First-principles data

| formula | space group | system | functional | volume [Å³ per atom] |
|---|---|---|---|---|
| TiPt3Al5 | Imm2 | +3% uniaxial strain along [100] | r2SCAN | 18 |